DFT results

monoclinic BaSbAsP (space group No. 8) | SOGGA11 | formation energy referenced to the C2/m phases of BaAs₂P and BaSb₂P: 12.07 meV atom⁻¹
triclinic Ba₂SbAs₃P₂ (space group No. 1) | HSE06 | formation energy referenced to the C2/m phases of BaAs₂P and BaSb₂P: 10.84 meV atom⁻¹